Calculated properties

At the PBEsol level, Ni3NbTa (#99) shows a volume of 13.3 Å³ per atom.